Task: estimate the r2SCAN result for substitutional Sn on the Sb site in trigonal Ni₂AuInSb (space group P3m1, #156) (1/6 substitution).
Answer: ΔE_sub -0.13 eV